{"formula": "Al2ScCd", "sg": "I4/mmm", "xc": "DFT (LDA)", "density of states within about 0.4 eV of the Fermi level [states/eV per atom]": 0.545}
{"formula": "Al3Cu", "sg": "I4/mmm", "case": "Ga replacing Al (site 1 of 2), 1 out of 24", "xc": "DFT (r2SCAN)", "density of states within about 0.4 eV of the Fermi level [states/eV per atom]": 0.350}